Crystal, Space group, Method, Result
cubic Ba₂AgTeO₆, Fm3̄m, r2SCAN meta-GGA, Te 5p orbital occupancy per atom 1.2; mean energy of the filled tellurium 5p states measured from the Fermi level -5.56 eV; O 2p orbital occupancy per atom 5.2; mean energy of the filled oxygen 2p states measured from the Fermi level -2.40 eV
tetragonal Y₃ZrIr₄, P4/mmm, r2SCAN meta-GGA, Y 4d orbital occupancy per atom 2.1; mean energy of the filled yttrium 4d states measured from the Fermi level -2.92 eV; Zr 4d orbital occupancy per atom 2.9; mean energy of the filled zirconium 4d states measured from the Fermi level -3.62 eV; Ir 5d orbital occupancy per atom 8.1; mean energy of the filled iridium 5d states measured from the Fermi level -2.82 eV
orthorhombic Hf₃NbGa₂, Cmmm, r2SCAN meta-GGA, Ga 4p orbital occupancy per atom 2.4; mean energy of the filled gallium 4p states measured from the Fermi level -2.38 eV
orthorhombic Ca₈Mn₅Ti₃O₂₃, Pmm2, r2SCAN+U, Mn 3d orbital occupancy per atom 4.8; mean energy of the filled manganese 3d states measured from the Fermi level -4.73 eV; Ti 3d orbital occupancy per atom 2.0; mean energy of the filled titanium 3d states measured from the Fermi level -4.72 eV; O 2p orbital occupancy per atom 5.1; mean energy of the filled oxygen 2p states measured from the Fermi level -3.67 eV
tetragonal Y₃Te₂S, I4/mmm, r2SCAN+rVV10, Y 4d orbital occupancy per atom 2.2; Te 5s orbital occupancy per atom 1.6; mean energy of the filled tellurium 5s states measured from the Fermi level -12.76 eV; Te 5p orbital occupancy per atom 4.5; mean energy of the filled tellurium 5p states measured from the Fermi level -4.41 eV; S 3p orbital occupancy per atom 4.6
HfZrSb, P4/nmm, r2SCAN meta-GGA, Sb 5p orbital occupancy per atom 3.6; mean energy of the filled antimony 5p states measured from the Fermi level -3.97 eV
orthorhombic Y₃SnN, Cmcm, r2SCAN meta-GGA, N 2p orbital occupancy per atom 4.1; mean energy of the filled nitrogen 2p states measured from the Fermi level -3.73 eV
Co3GeN, Cmcm, r2SCAN meta-GGA, Co 3d orbital occupancy per atom 7.8; mean energy of the filled cobalt 3d states measured from the Fermi level -2.16 eV; Ge 4s orbital occupancy per atom 1.4; mean energy of the filled germanium 4s states measured from the Fermi level -10.07 eV; Ge 4p orbital occupancy per atom 3.0; mean energy of the filled germanium 4p states measured from the Fermi level -4.73 eV
tetragonal BaAu₂AlGe, P4/nmm, r2SCAN meta-GGA, Ba 5p orbital occupancy per atom 6.0; mean energy of the filled barium 5p states measured from the Fermi level -13.27 eV; Au 5d orbital occupancy per atom 9.6; mean energy of the filled gold 5d states measured from the Fermi level -4.97 eV; Al 3p orbital occupancy per atom 2.4; mean energy of the filled aluminum 3p states measured from the Fermi level -2.96 eV
tetragonal TiRhIrIn, I4̄m2, r2SCAN meta-GGA, Ti 3d orbital occupancy per atom 2.7; mean energy of the filled titanium 3d states measured from the Fermi level -2.67 eV; Rh 4d orbital occupancy per atom 8.4; mean energy of the filled rhodium 4d states measured from the Fermi level -2.85 eV; Ir 5d orbital occupancy per atom 8.1; mean energy of the filled iridium 5d states measured from the Fermi level -3.07 eV
Hf2BiAs, P63/mmc, r2SCAN meta-GGA, Hf 5d orbital occupancy per atom 3.2; mean energy of the filled hafnium 5d states measured from the Fermi level -2.88 eV; Bi 6s orbital occupancy per atom 1.6; mean energy of the filled bismuth 6s states measured from the Fermi level -11.48 eV; Bi 6p orbital occupancy per atom 3.6; mean energy of the filled bismuth 6p states measured from the Fermi level -3.09 eV
monoclinic C₁₈H₁₆O₄, P2₁, r2SCAN+rVV10, "C 2p orbital occupancy per atom 2.7; carbon 2p band centre (filled states only, valence band top at zero) -5.56 eV; H 1s orbital occupancy per atom 0.7; hydrogen 1s band centre (filled states only, valence band top at zero) -6.20 eV; O 2p orbital occupancy per atom 4.3; oxygen 2p band centre (filled states only, valence band top at zero) -5.11 eV"